{"compound": "amorphous InGaZnO4 (cooled at 3 K/ps)", "system": "In atom (bonded to 6 O; 3.67 Å from the defect) at an O vacancy (charge +2; the missing O was bonded to 1 In and 2 Ga; nearest metals Ga at 2.2 Å, In at 2.5 Å, Ga at 2.7 Å, Ga at 3.2 Å and In at 3.7 Å)", "method": "r2SCAN", "remark": "not checked against measurements; a learned potential made the glass; includes a lasting rearrangement of the glass; without the cell's charged background, about 0.2 eV higher per unit of positive charge; with the core hole its sign may differ", "initial-state In 1s binding-energy shift (relative to its element's mean in the defect-free film) [eV]": 0.09, "initial-state In 1s binding-energy shift (relative to the same atom without the defect) [eV]": -0.05}
{"compound": "otherwise clean silicon (001)-(2×1) surface", "system": "reaction C2H5* → H* + C2H4(g) (β-hydride elimination; the group's β H atom goes to a surface Si atom that is two bonds from its site) at the two atoms of one dimer (Si-C2H5 and Si-H), 2.36 nm² surface cell", "method": "r²SCAN+rVV10", "remark": "not checked against measurements; a state with two lone dangling bonds may have a lower, spin-polarized form", "reaction energy (to the separated products) [eV]": 1.88, "reaction energy (to the adsorbed products, before desorption) [eV]": 1.32, "desorption energy of the gaseous product [eV]": 0.56}
{"compound": "reaction Ru(dmpd)2(g) + 7 HCHO(g) → Ru(s) + 7 C2H2(g) + 7 CO(g) + 11 H2(g)", "system": "dmpd: 2,4-dimethylpentadienyl", "method": "optB88-vdW//rev-vdW-DF2", "remark": "this method missed its lab check, putting depositions too far uphill", "electronic reaction energy [eV]": 19.64, "reaction free energy with each gas at 1 bar (200 °C) [eV]": 5.45, "reaction free energy with each gas at 1 bar (300 °C) [eV]": 3.04, "reaction free energy with each gas at 1 bar (400 °C) [eV]": 0.61}
{"compound": "a-HfO2 (6.7 OH/nm²)", "system": "reaction [C5H7O2]* + Hf(NMe2)4 → NMe2* + [C5H7O2]Hf(NMe2)3* (Hf(NMe2)4 = tetrakis(dimethylamido)hafnium) at a full inhibitor layer of acetylacetone (enol) (bound by Hacac + OH* → C5H7O2* + H2O; 3.3 per nm²), 1.19 nm² supercell", "method": "HSE06-D3(BJ)//r²SCAN+rVV10", "remark": "not checked against measurements; a product has no bond to the surface, and might desorb; one patch of a glass that a learned potential made", "reaction energy (from the separated reactants to the adsorbed products) [eV]": -0.67}
{"compound": "amorphous SiO2 with 1.4 free OH per nm²", "system": "reaction Si* + ZrCl4(g) → [1 Zr in Si's place]* + SiCl4(g) at a top Si atom (originally bonded to 4 O), 1.45 nm² cell", "method": "RPBE//r²SCAN+rVV10", "remark": "not checked against measurements; one patch of a glass that a learned potential made; the site is in a strained three-membered ring; the surface is metastable, as it has a lower form", "reaction energy of the conversion [eV]": 0.87}
{"compound": "rearranged form of fluorinated monoclinic ZrO2(-111), with F, after replacing 0.8 O per nm² by 2 F each", "system": "reaction O(surface) + F2(g) → 2 F(surface) + 1/2 O2(g), 1.33 nm² cell", "method": "r²SCAN+rVV10", "remark": "not checked against measurements; a rebuilt layer, which a real surface needn't reach", "mean reaction energy (from zero up to this coverage) [eV]": -4.46}